{"compound": "HfZrO4 (HZO)", "space_group": "P-4m2", "system": "ε_biax = +3.6% in the (001) plane", "method": "GGA-PBE", "softest optical mode frequency at q = 0 (negative if unstable) [cm-1]": -87.29}
{"compound": "gallium aluminum nitride (GaAl3N4)", "space_group": "Pm", "system": "biaxially strained by +2% in the (010) plane, cell otherwise fixed", "method": "r²SCAN", "softest optical mode frequency at q = 0 (negative if unstable) [cm-1]": 179.7, "mean electronic dielectric constant ε_∞": 4.564, "long-wavelength refractive index n_∞ averaged over polarisation directions": 2.136}